First-principles data

With r2SCAN, we obtain for Ag2Ti (P6/mmm) a ΔHf of 0.12 eV atom⁻¹.
With r2SCAN, we obtain for Pd12CuAg3 (P4/mmm) a ΔHf of -0.04 eV atom⁻¹.
With HSE06, we obtain for PuY2Rb3O6 (C2/m) a calculated smallest direct band-gap energy Eg,dir of 2.47 eV.
With r2SCAN, we obtain for Mo6W5V (Immm) a real part of the dielectric function at 633 nm of 0.18 and a dielectric loss factor ε″ at 633 nm wavelength of 25.
Calculations on ZnVLa2N (P4/mmm) with r2SCAN yield a g(EF) of 0.51 per eV per atom.
With r2SCAN, we obtain for Pb2O3 (R-3) a C15 of 4.0 GPa.
Calculations on Au10LaSr (Pmmm) with r2SCAN yield a g(EF) of 0.44 per eV per atom.
Calculations on K3Fe5P6O24 (C2/c) with r²SCAN+U yield an asymptotic Curie temperature of -154 K.
Calculations on Pt4Ni4Mn (I4/mmm) with r2SCAN yield a C11 of 356 GPa, a C12 of 108 GPa, a C13 of 177 GPa, a C33 of 307 GPa, a C44 of 130 GPa and a C66 of 61.3 GPa.
Calculations on NaEu(SO4)2 (P21/m) with r2SCAN yield an E_VBM − E_VBM(opposite spin) of 0.07 eV and an energy of the other spin channel's band edge above the conduction band minimum of 3.98 eV.
Calculations on SnScNi2O6 (R3) with r²SCAN+U yield a Drude plasma energy ħΩ_p of 1.79 eV, a vF,rms of 2.70 ×10⁵ m/s, a ρ0λ product of 44.6 ×10⁻¹⁶ Ω m², a minimum plasma frequency of 1.61 eV, a largest principal value of ωp of 2.11 eV and a product of resistivity and electron mean free path along the most favourable axis of 34.8 ×10⁻¹⁶ Ω m².
Calculations on Y3ThRu4 (R-3m) with r2SCAN yield a volume-normalised absorption cross-section of a small spherical particle in water over 400–700 nm of 15 μm²/μm³ and a volume-normalised absorption cross-section of a small spherical particle in water over 700–1350 nm of 6.1 μm²/μm³.
With r2SCAN, we obtain for InIrLa (P-62m) a real part of the dielectric function at 633 nm of 5.2 and a dielectric loss factor ε″ at 633 nm wavelength of 15.
With r2SCAN, we obtain for Mn4AlGeC2 (P-6m2) a mean atoms-in-molecules (AIM) basin volume for Mn of 10.2 Å3, a mean atoms-in-molecules (AIM) basin volume for Al of 13.6 Å3, a mean atoms-in-molecules (AIM) basin volume for Ge of 16.4 Å3 and a mean atoms-in-molecules (AIM) basin volume for C of 9.3 Å3.
With r2SCAN, we obtain for Fe2V4Zr3 (P-1) a bulk modulus K of 120 GPa.
Calculations on CoPSe (Pmn21) with HSE06 yield a calculated bandgap energy of 0.63 eV.
Calculations on Na4Ge2Se5 (P-1) with r²SCAN+rVV10 shifted to the HSE06 gap yield a refractive index n (λ → ∞) of 2.35, an optical permittivity ε_opt of 5.51, a real part of the complex refractive index at 589 nm of 2.54, an optical anisotropy Δn in the long-wavelength limit of 0.193, a refractive-index anisotropy at 589 nm of 0.221 and a reciprocal dispersive power of 7.3.
Calculations on VCa6O8 (I4/mmm) with r²SCAN+U yield a mean V spin moment together with the spin it induces in its surroundings of 1 μ_B.
Calculations on Bi3SnLa8Te4 (R-3m) with r²SCAN+rVV10 yield a Fermi-level DOS projected onto Te 5s orbitals (per eV per Te atom) of 0.003 and a Fermi-level DOS projected onto Te 5p orbitals (per eV per Te atom) of 0.061.
Calculations on Mn2TeO6 (P4_2/mnm) with r²SCAN+U yield a C11 of 207 GPa, a C12 of 143 GPa, a C13 of 133 GPa, a C33 of 404 GPa, a C44 of 64.1 GPa and a C66 of 162 GPa.
With r²SCAN+rVV10, we obtain for C30H14CuF8O4 (P-1) an E_VBM − E_VBM(opposite spin) of 0.42 eV and an energy of the other spin channel's band edge above the conduction band minimum of 0.71 eV.
Calculations on SrPtB2O6 (R-3) with r2SCAN yield a mh* (ab plane) of 2.5 mₑ and a hole effective mass along [001] of 2.4 mₑ.
With r²SCAN+rVV10, we obtain for C20H18O2 (P-1) a hole effective mass at 20° from the a* axis of 6.8 mₑ, an effective hole mass along a direction 7 degrees from the crystallographic b axis of 8.2 mₑ and a hole effective mass at 16° from the normal to the ab plane of 24 mₑ.
With r2SCAN, we obtain for FrSc5S8 (C2/m) a calculated smallest direct band-gap energy Eg,dir of 2.05 eV, a calculated SOC-corrected band gap of 1.86 eV and a calculated smallest direct gap including spin–orbit coupling (SOC) of 2.05 eV.
Calculations on MgCuCaF6 (P-31c) with r2SCAN (remark: elastically unstable) yield a D_calc of 3.52 g/cc.
Calculations on Al9Co3La2 (C2/c) with r2SCAN yield a Drude plasma energy ħΩ_p of 2.51 eV, a vF,rms of 2.85 ×10⁵ m/s, a ρ0λ product of 24.3 ×10⁻¹⁶ Ω m², a minimum plasma frequency of 1.69 eV, a largest principal value of ωp of 2.99 eV and a product of resistivity and electron mean free path along the most favourable axis of 18.0 ×10⁻¹⁶ Ω m².
With r²SCAN+U shifted to the HSE06 gap, we obtain for BaCo2As2O8 (P-1) a refractive index at 589 nm for light polarized at 48° to a of 1.83, a refractive index at 589 nm in a direction 21° from the b axis of 1.84 and a RI at 589 nm (53° from the c axis) of 1.86.
Calculations on mückeite (NiCuBiS3) with r2SCAN yield a c-axis electron effective mass of 0.62 mₑ, an effective mass of electrons along the crystallographic a axis of 0.67 mₑ and an electron effective mass me* along the b direction of 0.80 mₑ.
Calculations on CrK2CsO4 (I-42m) with r²SCAN+U yield a saturation magnetic polarisation Js of 0.074 T.
With HSE06, we obtain for TiPbLiF6 (Cc) a calculated smallest direct band-gap energy Eg,dir of 3.30 eV and a calculated SOC-corrected band gap of 3.17 eV.
Calculations on Mn5ON4 (Immm) with r2SCAN (remark: metallic, and in good metals electrons carry most of the heat) yield a Pugh's ratio B/G of 1.76, a compressional wave velocity of 7.20 km s⁻¹, a transverse sound velocity of 4.09 km s⁻¹, a mean sound speed of 4.55 km s⁻¹, a Debye temperature (ΘD) of 640 K and a κph,min of 1.9 W/m·K.
With HSE06, we obtain for TlSrO2Cl (P21/m) a calculated smallest direct band-gap energy Eg,dir of 3.83 eV, a calculated SOC-corrected band gap of 3.39 eV and a calculated smallest direct gap including spin–orbit coupling (SOC) of 3.84 eV.